Task: estimate the rev-vdW-DF2 result for HfCl<sub>2</sub>F<sub>2</sub> (space group #13).
Answer: heat of formation -2.86 eV/atom

Task: estimate the r2SCAN+rVV10 result for ordered In<sub>0.5</sub>Ga<sub>0.5</sub>S (space group #140).
Answer: heat of formation -0.46 eV/atom